Calculated properties

Calculations on an atomically thin sheet of GeSSe (+3% in-plane biaxial strain) with SCAN yield a lowest optical-branch frequency at the BZ center (negative for an imaginary mode) of 131.6 cm⁻¹.
Calculations on BaSrHf2O6 [Pmm2] (+3% biaxial strain in the (100) plane) with PBE+rVV10L yield a calculated band-gap energy of 3.54 eV.
Calculations on C14 Laves phase ThMn2 [P63/mmc] with PBEsol yield a magnetic moment of 0.93 μB per atom.
Calculations on monoclinic NiAl7 [C2/m] ((001) in-plane biaxial strain of -0.75%) with MACE-MPA-0 (machine-learned potential) yield a mean atomic volume of 15.2 Å3/atom.
With PET-MAD-S 1.6 (machine-learned potential), we obtain for monoclinic K2BiSbTe4 [C2/m] a GH of 13.73 GPa, an isotropic Young's modulus in the Voigt–Reuss–Hill (VRH) scheme of 34.87 GPa, a Poisson's ratio (Hill) of 0.270, a polycrystalline P-wave velocity of 2.894 km s⁻¹, a transverse acoustic velocity vT in polycrystalline form of 1.625 km s⁻¹ and a Debye temperature from elastic wave velocities of 162.0 K.
Calculations on CaTiO3 [P4mm] (on the lattice of PbTiO3) with HSE06 yield a calculated lowest direct bandgap of 4.489 eV. When unstrained CaTiO3 (orthorhombic perovskite, Pnma) is measured, the smallest direct gap is 3.5 eV (Gamma-Gamma, approximate).
Calculations on monoclinic AlB5N4Sb2 [Cm] with LDA (remark: doubtful) yield an electronic density of states near the Fermi level (within about 0.4 eV) of 0.082 states/eV per atom.
With HSE06@PBE, we obtain for an atomically thin sheet of Mo2SeS3 (uniaxial Δa/a0 = +2.4%, with a the shortest lattice vector) (remark: doubtful) an EA of 3.52 eV.